Computed values

At the RPBE//rev-vdW-DF2 level, Al(CH3)2 on Al-terminated RuAl(100) pre-covered with 3.1 Cp nm⁻² (slab area 1.61 × 10⁻¹⁴ cm² per cell) (remark: the same calculation in rev-vdW-DF2 missed its lab check on clean surfaces; an adsorbed state may be short-lived; the clean surface's cell may differ in width; it binds differently on the clean surface) shows an adsorption energy difference from the bare surface (positive if weaker) of 0.28 eV.

According to r²SCAN+rVV10//rev-vdW-DF2, NH2 adsorbed on the Mo(321) surface at an ethylbenzene precoverage of 1.2 nm⁻² (1.67 nm² cell, PhEt: ethylbenzene) (remark: the same calculation in rev-vdW-DF2 missed its lab check on clean surfaces; the clean surface's cell may differ in width) has an adsorption energy difference from the bare surface (positive if weaker) of 0.05 eV.

According to optB88-vdW//rev-vdW-DF2, adsorbed CH3 on Me-amd-precovered (3.1 nm⁻²) Ru(0001) (1.59 nm² cell, Me-amd: N,N'-dimethylacetamidinate) (remark: the same calculation in rev-vdW-DF2 missed its lab check on clean surfaces; the clean surface's cell may differ in width) has an adsorption energy difference from the bare surface (positive if weaker) of 0.61 eV.

According to optB88-vdW//rev-vdW-DF2, SiH3CH3 adsorbed on Si-terminated MnP-structured RhSi(011) (b < a < c) precovered with 8.8 Cl nm⁻² (slab area 1.58 × 10⁻¹⁴ cm² per cell) (remark: the same calculation in rev-vdW-DF2 missed its lab check on clean surfaces; a pose with a barely broken bond is lower; an adsorbed state may be short-lived; it binds differently on the clean surface) has an adsorption energy difference from the bare surface (positive if weaker) of 0.10 eV.

According to rev-vdW-DF2, AlCl3 adsorbed on the Al/Sc-terminated (111) surface of Al3Sc at an acetylacetonate precoverage of 2.5 nm⁻² (2.03 nm² cell, acac: acetylacetonate) (remark: this method missed its lab check on clean surfaces; the layer rearranges into a higher form than its reference, and a lower one may exist; the clean surface's cell may differ in width) has an adsorption energy difference from the bare surface (positive if weaker) of -0.11 eV.

At the r²SCAN+rVV10//rev-vdW-DF2 level, N2H4 on Cp-precovered Ir(211) (1.6 Cp/nm²) (slab area 1.82 × 10⁻¹⁴ cm² per cell) (remark: the same calculation in rev-vdW-DF2 missed its lab check on clean surfaces; the clean surface's cell may differ in width) shows an adsorption energy difference from the bare surface (positive if weaker) of 0.47 eV.

According to rev-vdW-DF2, Si2H6 on NiSi(111) with mixed Ni/Si termination and a dmap precoverage of 1.9 per nm² (1.54 nm² cell, dmap: 1-dimethylamino-2-propoxide) (remark: this method missed its lab check on clean surfaces; an adsorbed state may be short-lived; the layer has a lower arrangement that the search missed; the clean surface's cell may differ in width) has an adsorption energy difference from the bare surface (positive if weaker) of 0.01 eV.

According to r²SCAN+rVV10//rev-vdW-DF2, N2O on O-precovered Rh(111) (9.9 O/nm²) (slab area 1.01 × 10⁻¹⁴ cm² per cell) (remark: the same calculation in rev-vdW-DF2 missed its lab check on clean surfaces; the search may have missed a lower arrangement of the layer; the slab's lower magnetic state isn't used; it binds differently on the clean surface) has an adsorption energy difference from the bare surface (positive if weaker) of 0.49 eV.